First-principles data

- SrCaPt10 (space group Pmmm): r2SCAN reflectance (450 nm) 61 %, reflectance (550 nm) 64 %, reflectance (633 nm) 64 %, reflectance (650 nm) 64 %
- MgPt6Bi (space group P4/mmm): r2SCAN mean Bader charge (Mg) 1.66 e, mean Bader charge (Pt) -0.46 e, mean Bader charge (Bi) 1.07 e
- Nd2Ni2In intermetallic (space group P4/mbm): r2SCAN interband ε2 (0.5 eV) 90, interband ε2 (0.75 eV) 60, interband ε2 (1 eV) 34, interband ε2 (1.25 eV) 25, interband ε2 (1.5 eV) 26, interband ε2 (2 eV) 19
- rubidium potassium uranium oxide (Rb2KU2O7) (space group Cmcm): r2SCAN+U electrons per atom (filled shells, U 5f) 2.5, band centre from the valence band top (filled shells, U 5f) -2.25 eV, electrons per atom (filled shells, O 2p) 4.7, band centre from the valence band top (filled shells, O 2p) -2.87 eV
- MgNbB4 (space group Immm): r2SCAN mean Bader basin volume (Mg) 4.6 Å³, mean Bader basin volume (Nb) 12.2 Å³, mean Bader basin volume (B) 9.7 Å³
- Fe3Al2Si3 (space group P-1): r2SCAN elastic constant (C44) 133 GPa, elastic constant (C55) 138 GPa, elastic constant (C66) 143 GPa, elastic constant (C14) -4.5 GPa, elastic constant (C15) 4.9 GPa, elastic constant (C16) 7.1 GPa
- CaAg (space group Pm-3m): r2SCAN nearest neighbours (Ca–Ag) 3.19 Å
- calcium platinum oxide (CaPt2O6) (space group P-31m): r2SCAN shear modulus 44.6 GPa, Young's modulus 118 GPa, Poisson ratio 0.32, density 7.52 g/cm³, hydrostatic bulk modulus 93.1 GPa, universal anisotropy index 0.79